- an isolated pair of neutral Fe and Cs atoms, lowest electronic state found, head-on collision, by centre-of-mass energy: scalar-relativistic PBE0 (remark: not checked against measurements) turning-point distance for a collision energy of 1000 eV 0.624 angstrom, turning-point distance for a collision energy of 3000 eV 0.4482 angstrom
- isolated neutral Cl–Sn atom pair, lowest electronic state found, head-on collision, vs. center-of-mass energy: scalar-relativistic r²SCAN (remark: not checked against measurements) turning-point distance for a collision energy of 1000 eV 0.582 angstrom, turning-point distance for a collision energy of 3000 eV 0.3927 angstrom